NaY(PO$_{4}$)F (C2/m), small electron polaron by r2SCAN meta-GGA -> trapping energy 0.38 eV, level below conduction band 1.49 eV, distortion energy 1.11 eV